compound & system & functional & remark & bond dissociation energy at 0 K [eV] \\
\hline
gas-phase dissociation BH(NHMe)2 → B(NHMe)2 + H & - & PBE0-D3(BJ)//ωB97X-D3(BJ) & not checked against measurements & 4.39 \\
gas-phase dissociation Ti(NMe2) → Ti + NMe2 & - & CCSD(T)//ωB97X-D3(BJ) & not checked against measurements; a ground state's spin is unsure & 2.82 \\
loss of SH from P(SH)$_3$ to give P(SH)$_2$ in the gas phase & - & B2GP-PLYP-D3(BJ)//ωB97X-D3(BJ) & not checked against measurements & 2.53 \\
gas-phase dissociation RuCpCl → RuCl + Cp & - & r²SCAN-D4//ωB97X-D3(BJ) & not checked against measurements & 4.44 \\
gas-phase POCl fragmenting into PCl and atomic oxygen & - & B2GP-PLYP-D3(BJ)//ωB97X-D3(BJ) & not checked against measurements & 6.43 \\
gas-phase SbH$_2$Br fragmenting into SbHBr and atomic hydrogen & - & r²SCAN-D4//ωB97X-D3(BJ) & not checked against measurements & 2.60 \\
the gas-phase dissociation MoCp(CO)(NO) → MoCp(CO) + NO & - & B2GP-PLYP-D3(BJ)//ωB97X-D3(BJ) & not checked against measurements; a ground state's spin is unsure; spin-contaminated & 3.90 \\
gas-phase MoH$_2$Cl$_4$ fragmenting into MoHCl$_4$ and atomic hydrogen & - & r²SCAN-D4//ωB97X-D3(BJ) & not checked against measurements; the neutral has a lower form & 1.53 \\
gas-phase dissociation C6F12O → i-C3F7 + CF3CF2CO & parent molecule: perfluoro(2-methyl-3-pentanone) & r²SCAN-D4//ωB97X-D3(BJ) & not checked against measurements & 2.97 \\
the gas-phase dissociation AsMe2(NHMe) → AsMe(NHMe) + CH3 & - & ωB97M-V//ωB97X-D3(BJ) & not checked against measurements & 2.60 \\
the gas-phase dissociation HOCH2CH2OH → CH2OH + CH2OH & parent molecule: ethylene glycol & CCSD(T)//ωB97X-D3(BJ) & not checked against measurements & 3.60 \\
gas-phase CBr$_3$I fragmenting into CBr$_2$I and atomic bromine & - & PBE0-D3(BJ)//ωB97X-D3(BJ) & not checked against measurements & 2.14 \\
the gas-phase dissociation Cu(acac)(CNMe) → Cu(CNMe) + acac & CNMe: methyl isocyanide, acac: acetylacetonato & r²SCAN-D4//ωB97X-D3(BJ) & not checked against measurements & 4.54 \\
gas-phase CoBr$_2$ fragmenting into CoBr and atomic bromine & - & r²SCAN-D4//ωB97X-D3(BJ) & not checked against measurements & 3.75 \\
the gas-phase dissociation InMe(NEt2) → In(NEt2) + CH3 & - & r²SCAN-D4//ωB97X-D3(BJ) & not checked against measurements & 0.70 \\
gas-phase GeF$_2$Br$_2$ fragmenting into GeFBr$_2$ and atomic fluorine & - & r²SCAN-D4//ωB97X-D3(BJ) & not checked against measurements & 4.96 \\
gas-phase dissociation SiMe2(OMe) → SiMe(OMe) + CH3 & - & r²SCAN-D4//ωB97X-D3(BJ) & not checked against measurements & 2.29 \\
gas-phase dissociation Rh(MeCp)(C2H4)2 → Rh(C2H4)2 + MeCp & - & ωB97M-V//ωB97X-D3(BJ) & not checked against measurements & 3.32 \\
gas-phase dissociation AlMe3(OMe2) → AlMe3 + Me2O & - & ωB97M-V//ωB97X-D3(BJ) & not checked against measurements & 0.84 \\
gas-phase dissociation ZnEt(SMe) → Zn(SMe) + C2H5 & - & CCSD(T)//ωB97X-D3(BJ) & not checked against measurements & 2.97 \\
loss of NH$_2$ from BCl$_2$(NH$_2$) to give BCl$_2$ in the gas phase & - & B2GP-PLYP-D3(BJ)//ωB97X-D3(BJ) & not checked against measurements & 5.72 \\
gas-phase dissociation TiMe2 → TiMe + CH3 & - & B2GP-PLYP-D3(BJ)//ωB97X-D3(BJ) & not checked against measurements & 2.66 \\
gas-phase dissociation SiMeI → SiI + CH3 & - & r²SCAN-D4//ωB97X-D3(BJ) & not checked against measurements & 2.77 \\
loss of CO from IrCl(CO)$_3$ to give IrCl(CO)$_2$ in the gas phase & - & ωB97M-V//ωB97X-D3(BJ) & not checked against measurements & 1.46 \\